Formula & System & Theory & Remark & Average binding energy per adsorbate at 7.1 per nm², with negative meaning bound [eV] \\
\hline
PF3 overlayer on Ni(111) & surface cell area 0.85 nm² & r²SCAN+rVV10//rev-vdW-DF2 & not checked against measurements; at best metastable in rev-vdW-DF2; a forced packing, past saturation & -0.67 \\